formula & symmetry & system & functional & energy to create one tellurium vacancy on a crystal facet [eV] \\
\hline
CaLu$_{2}$Te$_{6}$Zr & C2/m, no. 12 & element: Te & r2SCAN+rVV10 & 3.46 \\